DFT results

r2SCAN run on MnFe4B2P in I4/mcm finished: mean Bader effective charge QB of Mn = 0.64 e, mean Bader effective charge QB of Fe = 0.44 e, mean Bader effective charge QB of B = -0.70 e, mean Bader effective charge QB of P = -1.01 e
GW (G0W0@r²SCAN) run on KH in Fm-3m finished: calculated minimum direct band gap = 6.30 eV, Z(VBM) = 0.77, quasiparticle renormalization factor Z at the CBM = 0.84
r²SCAN+rVV10 run on La2AgBi in P4/mmm finished: per-atom electron population of the occupied Bi(6s) states = 1.6, occupied Bi 6s band center relative to the Fermi level = -11.00 eV, per-atom electron population of the occupied Bi(6p) states = 3.6, occupied Bi 6p band center relative to the Fermi level = -2.54 eV
r2SCAN run on Pd8AgSn2 in Immm finished: unscreened free-carrier plasma energy ħω_p = 4.68 eV, minimum unscreened plasma energy over polarizations = 4.40 eV, −ε′/ε″ (633 nm) = 0.48, αs (opaque sample) = 35 %, daylight transmittance of a 10 nm film = 27 %, spectral width of the indefinite-permittivity range = 0.00 eV
HSE06 run on C24H32FeN2O10 in P-1 finished: calculated minimum direct band gap = 1.68 eV
HSE06 run on PbMnO3 in P2/c finished: calculated electronic band gap = 0.1 eV
r2SCAN run on Li2Cr3PaN6 in C2/m finished: average QTAIM atomic volume of Li = 3.0 Å³, average QTAIM atomic volume of Cr = 7.6 Å³, average QTAIM atomic volume of Pa = 15.6 Å³, average QTAIM atomic volume of N = 12.2 Å³
HSE06 run on Mn2PdS4 in C2/m finished: calculated electronic band gap = 0.0 eV
r2SCAN run on ErScS3 in Pnma finished: volume per atom = 21 Å3/atom
r2SCAN run on Sc2GaAl3 in Fmmm finished: calculated electronic band gap = 0.0 eV
r2SCAN run on Pt6Al2B in Fm-3m finished: colour parameter L* = 84, a* = -3, CIELAB b* (+ yellow, − blue) = 5, C* = 6
r²SCAN+rVV10 run on Cs3PaS8 in I-42m finished: calculated electronic band gap = 1.9 eV
r²SCAN+SOC run on C20H28N2O10 in P-1 finished: magnitude of the valence-band spin splitting = 0.00 meV, spin-splitting parameter α of the valence band = 0.00 eV Å, CB spin splitting = 0.00 meV, SOC-induced spin-splitting parameter α (conduction band) = 0.00 eV Å
r²SCAN+rVV10 run on C12H12ClNO3 in P-1 finished: distance to the convex hull = 240 meV/atom, E_coh = 4.92 eV atom⁻¹, mass density = 1.52 g/cm^3
r²SCAN+rVV10 run on C17H14BFN2O2 in P21 finished: formation energy from the elements = -0.3 eV atom⁻¹
r2SCAN run on ZrRuRhGa in F-43m finished: average QTAIM atomic volume of Zr = 12.0 Å³, average QTAIM atomic volume of Ru = 18.3 Å³, average QTAIM atomic volume of Rh = 18.2 Å³, average QTAIM atomic volume of Ga = 12.9 Å³
r2SCAN run on FeRhAl2 in P4/mmm finished: per-atom electron population of the occupied Fe(3d) states = 6.9, occupied Fe 3d band center relative to the Fermi level = -2.21 eV, per-atom electron population of the occupied Rh(4d) states = 8.5, occupied Rh 4d band center relative to the Fermi level = -3.21 eV, per-atom electron population of the occupied Al(3p) states = 2.2, occupied Al 3p band center relative to the Fermi level = -4.21 eV
r²SCAN+rVV10 run on KCu2Br2Cl in Cmcm finished: formation energy from the elements = -1.0 eV atom⁻¹
r²SCAN+rVV10 shifted to the HSE06 gap run on C7H13N5 in P-1 finished: refractive index n (λ → ∞) = 1.65, optical dielectric constant = 2.74, index of refraction at 589 nm = 1.67, Δn (long-wavelength limit) = 0.135, birefringence Δn at 589 nm = 0.143, Abbe's number = 58
r2SCAN run on Li3Ca2PaS6 in C2/m finished: formation energy from the elements = -1.9 eV atom⁻¹
r2SCAN run on Cs3K(NO3)2 in P-3m1 finished: net magnetic moment μ = 0.0 μB per atom
r2SCAN run on Sc3Co2IrSn3 in P-62m finished: per-atom electron population of the occupied Sc(3d) states = 1.9, occupied Sc 3d band center relative to the Fermi level = -1.90 eV, per-atom electron population of the occupied Co(3d) states = 7.9, occupied Co 3d band center relative to the Fermi level = -1.87 eV, per-atom electron population of the occupied Ir(5d) states = 8.2, occupied Ir 5d band center relative to the Fermi level = -2.86 eV
r2SCAN run on Ir2GeSb in Pmc21 finished: per-atom electron population of the occupied Sb(5s) states = 1.5, occupied Sb 5s band center relative to the Fermi level = -10.55 eV, per-atom electron population of the occupied Sb(5p) states = 3.1, occupied Sb 5p band center relative to the Fermi level = -4.71 eV
r2SCAN run on VO(PO4) in P21/c finished: energy spacing of the two uppermost valence bands = 0.00 eV
r2SCAN run on CuNi2Co3S8 in R3m finished: (ρλ)_max (worst transport axis) = 33.7 ×10⁻¹⁶ Ω m²
r2SCAN run on CrFe4Pd in F-43m finished: position of the reflectivity dip = 550 nm, reflectivity at the dip = 54 %
r2SCAN run on Ag4ClF3 in Pmmn finished: average QTAIM atomic volume of Ag = 18.1 Å³, average QTAIM atomic volume of Cl = 19.8 Å³, average QTAIM atomic volume of F = 12.5 Å³
r2SCAN run on RhPd2Pt5 in Fmmm finished: volume per atom = 15 Å3/atom
r2SCAN run on Ba2Ir4In13 in Cmc21, 193Ir Mössbauer effect finished: mean isomer shift δ with respect to metallic iridium = -0.74 mm/s
HSE06 run on Sr2HgIrO6 in R-3 finished: calculated minimum direct band gap = 1.70 eV
r²SCAN+rVV10 shifted to the HSE06 gap run on C8H20S2Si2 in P-1 finished: direct absorption onset at α = 1 μm⁻¹ = 5.46 eV, calculated optical absorption onset relative to Eg = 0.12 eV, direct absorption onset at α = 10 μm⁻¹ = 7.12 eV, direct absorption coefficient at 589 nm = 0.00 per μm, photovoltaic efficiency limit of a 0.5 μm film from direct optical transitions = 0.0 %
r2SCAN run on Hf2RuGa3 in P63/mmc finished: mean Bader effective charge QB of Hf = 1.27 e, mean Bader effective charge QB of Ru = -1.41 e, mean Bader effective charge QB of Ga = -0.38 e